Simulation summary

DFT-LDA predicts that F4 O2 Rb2 Se1 (space group I4/mmm) has a volume of 15 Å³ per atom.
SOGGA predicts that La6CuAuGa4 (space group I4/mmm) has a calculated band gap of 0.0 eV.
HSE12s predicts that Ba1 O6 S1 Se1 (space group R3) (-0.8% biaxial strain in the (0001) plane) has a calculated band gap of 5.8 eV.
MACE-MPA-0 (machine-learned potential) predicts that O4 Se3 Y4 (space group Amm2) has a volume of 18 Å³ per atom.